formula, functional, remark, "activation energy for hopping down over the step edge, starting at the upper edge [eV]", "step-descent barrier by exchange, from the upper step edge [eV]", saddle-point energy for step descent by exchange relative to the terrace-diffusion saddle point [eV]
lone Hf adatom on stepped Pt(111) at the B step (triangular microfacet), RPBE, "the same calculation in r2SCAN+rVV10 missed its lab check on barriers; a lower route may have been missed; the adatom is metastable, as it's lower once it enters or rearranges the surface; the program warned about an electronic state", 0.728, 0.060, 0.274